First-principles data

Q: What does r2SCAN+rVV10 give for Ba<sub>5</sub>PtSe<sub>4</sub> [I4/mmm, no. 139]?
A: The vibrational free energy at 50 K is 16 meV/atom, the vibrational free energy at 100 K is 8 meV/atom, the vibrational free energy at 200 K is -24 meV/atom, the vibrational free energy at 298 K is -67 meV/atom, the vibrational free energy at 600 K is -244 meV/atom and the vibrational free energy at 1000 K is -540 meV/atom.

Q: What does r2SCAN+U give for Ba<sub>4</sub>Mn<sub>3</sub>TiO<sub>12</sub> [R-3m, no. 166]?
A: The root-mean-square displacement of Ba along one axis at 298 K is 0.076 angstrom, the root-mean-square displacement of Mn along one axis at 298 K is 0.056 angstrom, the root-mean-square displacement of Ti along one axis at 298 K is 0.066 angstrom and the root-mean-square displacement of O along one axis at 298 K is 0.077 angstrom.

Task: estimate the r2SCAN result for MnRh<sub>2</sub>S<sub>4</sub> [Fd-3m, no. 227] (at 300 kelvin).
Answer: lattice component of thermal conductivity (κ<sub>l</sub>) 29 W m⁻¹ K⁻¹, phonon thermal conductivity of the isotopically pure crystal 29 W m⁻¹ K⁻¹, lattice thermal conductivity at a grain size of 100 nm 9.9 W m⁻¹ K⁻¹, phonon thermal diffusivity D<sub>ph</sub> 14 mm²/s, isochoric heat capacity Cv 2.03 MJ/(m³ K) and heat-capacity-weighted phonon–phonon linewidth in per cent of frequency 0.53

Task: estimate the r2SCAN+U+rVV10 result for FeSn<sub>2</sub>(BO<sub>3</sub>)<sub>2</sub> [C2/m, no. 12] (at 300 kelvin).
Answer: median velocity of phonons carrying heat along the worst-conducting direction 1.3 km s⁻¹ and τ<sub>median</sub> of heat carriers along the axis of smallest κ 13 ps

Q: What does HSE06 give for MgHgO<sub>2</sub> [C2/c, no. 15]?
A: The electronic part of the relative permittivity (ε<sub>el</sub>) is 4.53, the refractive index is 2.13, the Δn is 0.270, the reflectance in the transparent region below the gap is 0.130 and the α<sub>e</sub> is 6.72 Å³ per formula unit.

Q: What does HSE06 with spin–orbit coupling give for electrons in MgS2 [Pa-3]?
A: The maximum PF/τ at 300 K is 33 ×10¹⁰ W/(m K² s), the maximum PF/τ at 600 K is 71 ×10¹⁰ W/(m K² s) and the maximum PF/τ at 900 K is 91 ×10¹⁰ W/(m K² s).

Task: estimate the r2SCAN result for Rb<sub>2</sub>Hf<sub>3</sub>OF<sub>12</sub> [R-3m, no. 166] (at 600 kelvin).
Answer: lattice thermal conductivity along the a axis within a single 100 nm grain 0.97 W m⁻¹ K⁻¹, lattice thermal conductivity κ<sub>L</sub> of an individual 100 nm crystallite along the b axis 0.97 W m⁻¹ K⁻¹ and lattice contribution to the thermal conductivity along c within one grain of size 100 nm 0.56 W m⁻¹ K⁻¹

Task: estimate the r2SCAN result for CuPt<sub>2</sub>S<sub>4</sub> [P2/m, no. 10].
Answer: root-mean-square displacement of Cu along one axis at 0 K 0.050 angstrom, root-mean-square displacement of Pt along one axis at 0 K 0.028 angstrom and root-mean-square displacement of S along one axis at 0 K 0.045 angstrom